Calculated properties

crystal  symmetry  case  functional  remark  result
wurtzite ZnS with 4.17% Mg on the cation sublattice  -  no applied stress, one SQS realization with cell contents Zn46Mg2S48, uniformly poled (one domain)  r2SCAN+rVV10  -  clamped-ion piezoelectric constant e33 -0.71 C/m²; internal-strain contribution to the piezoelectric constant e33 0.94 C/m²; C33 at fixed internal atomic coordinates 184 GPa
IGZO (InGaZnO4)  P2/m  vanadium incorporated on the gallium sublattice, Ga and Zn ordered in rows, charge 0, spin 1, about Cs symmetry, nucleus: Ga with 5 O at 1.87 to 2.15 Å, 3.09 Å from the atom with the most spin  DD-PBE0 on HSE06 geometries  -  ⁶⁹Ga quadrupolar coupling constant CQ 8.18 MHz; Voronoi spin population of the atom 0.006 electrons
SiHI2 on tetragonal WSi2(112), Si-terminated, precovered with CH (6.4 nm⁻²)  -  supercell area of 1.24 nm²  rev-vdW-DF2  this method missed its lab check on clean surfaces; the surface itself rearranges; the layer rearranges into a higher form than its reference, and a lower one may exist  formation energy taking HI(g), SiH4(g) and H2(g) as reference states -2.40 eV
subsurface O_i at the N-terminated ε-TaN(10-11) surface  -  1.2 O atoms/nm², lowest-energy site 2.15–4.3 Å below the surface  BEEF-vdW on rescaled rev-vdW-DF2 geometries  the same calculation in rev-vdW-DF2 missed its lab check on pure metals  oxygen absorption energy from H2O gas with release of H2 gas (positive = endothermic) 0.28 eV; energy relative to adsorbed O 2.53 eV
Si-Ge bond breaking by F⁻(aq) in SiGe modeled as a Si(OH)F2-GeH3 cluster  -  3 added explicit waters, c(etchant) = 1 mol/L, associative path instead of the lowest path located  PBE0-D3(BJ)/SMD//B3LYP-D4  this method missed its lab check; ωB97M-V's barriers for Ge and SiGe are far above those from measured etch rates  Gibbs free energy of activation ΔG‡ at 25 °C for the greatest climb from the reactants or any previously reached minimum 55.9 kJ mol⁻¹
AlH2(N(CH3)2) adsorbed on Al-terminated D023-ZrAl3(110)  -  -  rev-vdW-DF2  -  ZPE change on adsorption 0.03 eV; net Bader charge of the adsorbate -1.00 e; ΔΦ (after minus before adsorption) at one adsorbate per 1.47 nm² -0.13 eV; highest harmonic vibrational frequency of the adsorbate 2993 cm⁻¹
gaseous SiMe3(iBu)  -  name: isobutyltrimethylsilane  binary-encounter-Bethe (BEB) theory on G0W0 levels//ωB97X-D3(BJ)  not checked against measurements  total ionisation cross section σ_ion for 100 eV electrons 24.2 Å²; total ionisation cross section σ_ion for 200 eV electrons 18.8 Å²; total ionisation cross section σ_ion for 500 eV electrons 10.8 Å²; total ionisation cross section σ_ion for 1000 eV electrons 6.49 Å²
In-Ga-Zn oxide (amorphous, 2:1:3 metal atomic ratio)  -  O atom (bonded to 1 Ga and 2 Zn; 3.11 Å from the defect) at an O vacancy holding one H (charge -1; as H on metal; the missing O was bonded to 2 In, 1 Ga and 1 Zn; nearest metals In at 1.8 Å, In at 2.2 Å, Ga at 2.4 Å, Zn at 2.8 Å and Zn at 3.4 Å)  LAK on r2SCAN geometries  such values missed their lab check; a learned potential made the glass; it may ionize in a larger cell; metals trap two of the electrons, and in HSE06 such forms are almost never as stable as charge +1; includes a lasting rearrangement of the glass  NQCC C_Q for ¹⁷O 3.02 MHz
dimolybdenum carbide (Mo2C)  Pbcn  osmium hopping between interstitial positions, a < c < b  optB86b-vdW on r2SCAN geometries  not checked against measurements  migration energy along [001] 0.53 eV; Em (3D) 1.44 eV; dissolution energy of Os at the rate-limiting saddle point (reference: bulk osmium) 6.58 eV
HfZrO4  Cmmm  interstitial Pt  r2SCAN with HSE06 band edges  a lower state may be missing; spin-orbit coupling matters here, and is left out; less sure for a partly filled d or f shell; an unsure finite-size correction; the host's gap may be too narrow  (4+/2+) CTL above the VBM 2.00 eV; (4+/2+) CTL below the CBM 3.30 eV
Ge  Fd-3m  ordered alloy with Se on 1 of 16 Ge sites, neutral Ge15Se cell of symmetry F-43m, in shear on (111) along [11-2], other stresses relaxed  r2SCAN  not checked against measurements; earlier instabilities weren't tested  relative change in ideal shear strength τ_max vs. the pure host -24.2 %
an O vacancy with added 2 H near the interface of amorphous SiO2 on monolayer MoS2  -  1.8 Å into the amorphous SiO2 from interface 1  HISS  one site in one model; includes a wider rearrangement of the stack; not checked against measurements  binding energy (positive if bound) relative to 2 free H atoms (Fermi level at the VBM of monolayer MoS2) 5.55 eV
three-pulse thermal ALD process for TiN with Ti(C6H6)2 first, H2 second and NH3 third on N- and Ti-co-terminated TiN(100)  -  doses: 10 Pa for 2 s then 100 Pa for 10 s then 100 Pa for 10 s, with 5 s purges  a mean-field microkinetic model on r2SCAN+rVV10//rev-vdW-DF2 (worse than guessing on published processes)  this model missed its lab check; the model lacks some of a nitride's states, so a lack of growth may be false; growth from the precursor alone may be false; the model has no sink for the precursor's carbon, so any that stays limits growth; no growth of TiN; that may be false, as this functional puts deposition too far uphill; the lack of growth may be false, as a ligand can't leave in the model  net N atom uptake per ALD cycle at 100 °C 0.00 atoms/nm²; net Ti atom uptake per ALD cycle at 100 °C 0.00 atoms/nm²; net N atom uptake per ALD cycle at 200 °C 0.00 atoms/nm²; net Ti atom uptake per ALD cycle at 200 °C 0.00 atoms/nm²
the gas-phase dissociative ionization e⁻ + MgCp(tBu) → MgCp + tBu⁺ + 2 e⁻  -  -  PBE0-D3(BJ)//ωB97X-D3(BJ)  not checked against measurements  thermochemical threshold Eth(0 K) 8.63 eV
a free-standing (11-20) film of 10 cation layers cut from wurtzite (P63mc) GaN  -  with 3 H2O taken up on each face per 29 Å² cell  r2SCAN+rVV10  not checked against measurements; sensitive to the arrangement of H  size of the vacuum-level shift from one face to the other 0.00 eV; change in ionization potential relative to the bare film (from the bulk VBM, averaged over both surfaces) -0.39 eV
α-cristobalite SiO2(101) with a single-silanol density of 4.9 nm⁻²  -  band of the torsion of NH2 bonded to Mo (mixed with the skeletal bend at Mo bonded to two Cl, N and two O; wag of NH2 bonded to Mo; one mode per cell) at the reacting site after the step O-MoOCl3* + NH3 → O-MoOCl2(NH2)* + HCl (earlier: MoOCl4 binds at O-H and loses Cl as HCl), 1.6 nm² surface cell  PBEsol  such values missed their lab check in r2SCAN+rVV10; the product may have lower forms; less sure, as it couples to atoms that were held  harmonic frequency 440 cm⁻¹
a shorted capacitor of tetragonal (P4mm) KNbO3 (001) between LaO-ended LaNiO3(001) electrodes  -  17 cation planes thick, ending in NbO2, cubic perovskite LaNiO3 strained to fit the film, started as one domain, polarity named as it started  HSE06 band edges on the r2SCAN+rVV10 line-up  this method missed its lab check; the film split into two opposed domains, so its polarization and field are only means; sensitive to the k-mesh; carriers spilled into the film in r2SCAN+rVV10, so barriers and fields reflect a pinned band edge, not the interface; rough, as the potential in the film isn't linear  electron Schottky barrier height with polarization pointing away from the interface -0.12 eV; electron SBH at the interface on the head side of the polarization vector -0.14 eV; p-type Schottky barrier with polarisation pointing away from the interface 3.01 eV; p-type Schottky barrier with polarisation pointing towards the interface 3.03 eV
In-Ga-Zn oxide (amorphous, 1:3:6 metal atomic ratio)  -  Zn atom (bonded to 4 O at 1.93 to 2.11 Å), non-defective cell, melt-quench realization 8  r2SCAN  such values missed their lab check; a learned potential made the glass  nuclear quadrupole coupling constant C_Q of ⁶⁷Zn -23.8 MHz; asymmetry ηQ of the quadrupole coupling tensor 0.69
diamond (carbon)  -  substitutional boron paired with substitutional germanium, charge 0, spin 1/2, about C3v symmetry, nucleus: C with 4 C at 1.52 to 1.55 Å, 5.35 Å from the atom with the most spin, mean of 3 alike  HSE06  -  ¹³C Fermi contact term a 3.39 MHz; ¹³C anisotropic hyperfine parameter b (A∥ = a + 2b) 0.98 MHz; Voronoi spin population of the atom 0.006 electrons; s-orbital spin population in the atom's PAW sphere 0.001 electrons; site-projected net spin of p character (PAW sphere) 0.004 electrons
bare Ru(0001)  -  band of the umbrella of CH3 bonded to Si (one mode per cell) at the reacting site before the step SiMe3* → SiMe2* + Me* (earlier: SiMe3(NMe2) dissociates at its bond to NMe2), 1.0 nm² cell  r2SCAN+rVV10  such values missed their lab check in r2SCAN+rVV10  harmonic frequency 1234 cm⁻¹; harmonic wavenumber ν̃ of the deuterated analogue (D instead of H) 966 cm⁻¹
dimer-reconstructed Si(100)-(2×1) surface with each dimer atom capped by one Br  -  etch step (*Si)2(*SiBr)SiBr + Cl(g) → (*Si)2SiBrCl + *SiBr• (Cl• breaking the Si-Si dimer bond), 1.18 nm² supercell  r2SCAN+rVV10  not checked against measurements; without the halogen atom's spin-orbit coupling  pre-reaction adsorption energy, negative for a bound state -0.47 eV; ΔE from the separated reactants to the product -1.10 eV; product energy relative to the isolated reactants, at the most favourable site found -1.26 eV
HfO2 with the monoclinic P21/c structure and 12.5% cationic substitution by Ti  -  lattice-matched to the polar phase's (001) plane under 0% biaxial strain, own minimum-energy orientation, cation disorder from a single Hf28Ti4O64 SQS  r2SCAN  not checked against measurements  calculated E_gap (counting any defect levels) 3.37 eV
Co(acac)2 adsorbed on Si-terminated CoSi2(111) precovered with 4.0 CH3 per nm²  -  1.49 nm² cell, acac: acetylacetonate  rev-vdW-DF2  this method missed its lab check on clean surfaces; the surface itself rearranges; it binds differently on the clean surface  adsorption energy relative to that on the clean surface (positive = destabilized) 0.40 eV
TaC  Fm-3m  free-standing 1.04 nm diameter [110] nanowire, 24 atoms per repeat, as Ta12C12  PBEsol + non-self-consistent spin-orbit coupling on rescaled r2SCAN geometries  -  DOS at EF 0.555 states/(eV atom)
rutile tin dioxide  P42/mnm  ruthenium incorporated on the tin sublattice, charge +1, spin 3/2, about D2h symmetry, nucleus: Ru with 6 O at 1.95 to 1.98 Å, part of the defect and with the most spin  HSE06  transition-metal guests' couplings missed their lab check; the orbital term is left out, and may be large  smallest-magnitude principal value of the ¹⁰¹Ru hyperfine tensor 63.9 MHz; principal component of the ruthenium-101 hyperfine interaction with the second-largest magnitude 68.2 MHz; A(¹⁰¹Ru) principal component of largest magnitude 68.5 MHz; core-polarization contribution to the ¹⁰¹Ru Fermi-contact hyperfine term 21.1 MHz
ZrO2, polar orthorhombic phase (Pca21)  -  epitaxially strained to the (011) plane of the polar phase at +3% biaxial strain, in its own lowest-energy orientation  LDA  not checked against measurements  pseudocubic short-axis length 5.023 angstrom; intermediate pseudo-cubic cell parameter 5.057 angstrom; longest cell edge in the pseudocubic setting 5.370 angstrom
wurtzite beryllium oxide  -  fluorine incorporated on the oxygen sublattice paired with hydrogen at an interstitial site, charge 0, Cs symmetry, local vibrational mode: the 2nd highest of 3, a bend or wag of H across its bonds to Be and Be  r2SCAN  -  fraction of the mode's kinetic energy localized on the defect's H atom 0.90; fraction of the mode's kinetic energy localized on the defect's F atom 0.05; tilt of the defect H atom's oscillation direction away from the c-axis 62 degrees
YAG (YAG)  Ia-3d  silver at an interstitial site  r2SCAN  -  nearest-neighbour distance dNN of Ag (neighbour: O), charge +3 1.87 angstrom; nearest-neighbour distance dNN of Ag (neighbour: O), charge +2 1.94 angstrom; nearest-neighbour distance dNN of Ag (neighbour: O), charge +1 2.01 angstrom
gaseous SiH2(NCO)  -  name: dihydrido(isocyanato)silicon  G0W0@ωB97X-D3(BJ)//ωB97X-D3(BJ)  not checked against measurements  electron binding energy of occupied level 1, numbered downward from the highest with degenerate levels taken together 8.8 eV; electron binding energy of occupied level 2, numbered downward from the highest with degenerate levels taken together 11.4 eV; electron binding energy of occupied level 3, numbered downward from the highest with degenerate levels taken together 11.9 eV; electron binding energy of occupied level 4, numbered downward from the highest with degenerate levels taken together 12.4 eV; electron binding energy of occupied level 5, numbered downward from the highest with degenerate levels taken together 13.6 eV; electron binding energy of occupied level 6, numbered downward from the highest with degenerate levels taken together 15.4 eV
4H-silicon carbide  -  nitrogen incorporated on the carbon sublattice paired with a carbon vacancy, h and k C sites, moment 0 μB for q = +1 and 1 μB for q = 0, metastable structure for q = +1  DD-r2SCAN  -  (1+/0) CTL above the VBM 1.75 eV; (1+/0) CTL below the CBM 1.75 eV
MgZnSe2  P-4m2  aluminum at an interstitial site, atomically ordered alloy  HSE06  a lower state may be missing; a charge may not be stable; the host's gap may be too narrow; this method missed its lab check  (1+/0) CTL above the VBM 2.64 eV; (1+/0) CTL below the CBM 0.30 eV; (0/1-) CTL above the VBM 2.79 eV; (0/1-) CTL below the CBM 0.15 eV
SiCl4 adsorbed on the silicon-terminated (112) face of tetragonal MoSi2 already covered with 14.5 fluorine atoms per square nanometer  -  supercell area of 1.24 nm²  RPBE//rev-vdW-DF2  the same calculation in rev-vdW-DF2 missed its lab check on clean surfaces; the surface itself rearranges; the layer has a lower arrangement that the search missed; may include a further rebuilding of the surface  adsorption energy ΔE_ads (exothermic negative) 0.45 eV; adsorption energy relative to that on the clean surface (positive = destabilized) 0.22 eV